crystal; space group; case; method; remark; result
CoNi₂InSb; P6̄m2; cadmium replacing indium (Cd_In), 1/6 substitution; PBEsol; -; average DOS within approximately ±0.4 eV of the Fermi level 0.840 states/eV per atom
Ge2SSe; P3m1; Sb substituting for Se, 1 in 9; LDA; -; average DOS within approximately ±0.4 eV of the Fermi level 0.124 states/eV per atom
Ag₇Sn; Fm3̄m; germanium replacing tin (Ge_Sn), 1/4 substitution; HSE06; doubtful; average DOS within approximately ±0.4 eV of the Fermi level 0.256 states/eV per atom
PtPd₄Ni₄; I4/mmm; cobalt replacing nickel (Co_Ni), 1/12 substitution; PBEsol; -; "average DOS within approximately ±0.4 eV of the Fermi level 1.418 states/eV per atom; spin polarisation in the vicinity of the Fermi level -53.13 %; total spin moment m_s of the cell 15.53 μB; largest on-site spin moment 2.075 μB"
Hf₄RhPd₃; Pm; zinc replacing palladium (Zn_Pd) (site 2 of 3), 1/12 substitution; r2SCAN; -; average DOS within approximately ±0.4 eV of the Fermi level 0.718 states/eV per atom
PdSi2; Pnnm; -; r2SCAN; doubtful: the k-mesh, or the interpolation on it, may be too coarse; average DOS within approximately ±0.4 eV of the Fermi level 0.305 states/eV per atom
SrNi₂Al₉; P6/mmm; neutral nickel vacancy (V_Ni), 24 atoms per supercell; rMGGAC; -; average DOS within approximately ±0.4 eV of the Fermi level 0.294 states/eV per atom
Y₅Ga₂Ge₂; Cm; -; HSE06; -; "average DOS within approximately ±0.4 eV of the Fermi level 0.543 states/eV per atom; excess enthalpy over a mechanical mixture of C2/m Y₅Ga₄ and C2/m Y₅Ge₄ -22.18 meV atom⁻¹"
ordered W₀.₈Mo₀.₂Si₂; Immm; neutral molybdenum antisite on the tungsten site (Mo_W) (site 1 of 2), 30 atoms per supercell; r2SCAN; -; average DOS within approximately ±0.4 eV of the Fermi level 0.097 states/eV per atom
Sn₂Cd₃SeTe₄; I4/mmm; -; PBEsol; -; average DOS within approximately ±0.4 eV of the Fermi level 0.224 states/eV per atom
ZrV4W; F-43m; neutral Zr-on-W antisite, 24-atom cell; TASK; -; average DOS within approximately ±0.4 eV of the Fermi level 1.265 states/eV per atom
InBi; P4/nmm; -; WC; -; average DOS within approximately ±0.4 eV of the Fermi level 0.340 states/eV per atom
Ti₃WGeSi₇; P2; -; r2SCAN; -; average DOS within approximately ±0.4 eV of the Fermi level 0.290 states/eV per atom
PdZrMoSe6; Cm; -; rVV10; -; average DOS within approximately ±0.4 eV of the Fermi level 0.334 states/eV per atom
Rh3Mg2In; P4/mmm; -; HSE06; -; average DOS within approximately ±0.4 eV of the Fermi level 0.308 states/eV per atom
Ir; I4/mmm; -; WC; -; average DOS within approximately ±0.4 eV of the Fermi level 0.966 states/eV per atom
Sr2CaAg2; P4/mbm; neutral Ag interstitial, 30-atom cell; r2SCAN+D4; -; average DOS within approximately ±0.4 eV of the Fermi level 0.631 states/eV per atom
NbRu2Ni; P4/mmm; V substituting for Nb, 1 in 8; HSE06; -; average DOS within approximately ±0.4 eV of the Fermi level 0.561 states/eV per atom
HfSnS₂Se₂; C2; phosphorus replacing sulfur (P_S) (3-fold site), 1/8 substitution; PBEsol; -; average DOS within approximately ±0.4 eV of the Fermi level 0.182 states/eV per atom
Nb₃Si₂; P4/mbm; -; vdW-DF3-opt1; -; average DOS within approximately ±0.4 eV of the Fermi level 0.596 states/eV per atom
ordered Mg₂.₅Zn₀.₅Ag; Pbam; -; r2SCAN-L; -; average DOS within approximately ±0.4 eV of the Fermi level 0.295 states/eV per atom
YNi4P2; P42/mnm; -; r2SCAN; -; average DOS within approximately ±0.4 eV of the Fermi level 0.694 states/eV per atom
Ba₂AuAg₃Sn₄; P4̄m2; -; HSE06; -; average DOS within approximately ±0.4 eV of the Fermi level 0.416 states/eV per atom
YPdAl₅; P4/mmm; silver replacing palladium (Ag_Pd), 1/4 substitution; r2SCAN; -; average DOS within approximately ±0.4 eV of the Fermi level 0.295 states/eV per atom